{"compound": "clean (110) surface of NiAl", "system": "recoil ejection of Al from the surface, kick along the outward normal to the Al atom, which has 6 Al-Ni and 4 Al-Al bonds to the surface and is outermost, 0.92 nm² cell at 0 K", "method": "r2SCAN meta-GGA", "mean length of its Al-Ni bonds to the surface (before the kick) [Å]": 2.51, "mean length of its Al-Al bonds to the surface (before the kick) [Å]": 2.88, "pre-kick Bader charge of the kicked Al [e]": 1.45, "mean Bader charge on the bonded Al neighbors before the kick [e]": 1.68, "mean Bader charge on the bonded Ni neighbors before the kick [e]": -1.71}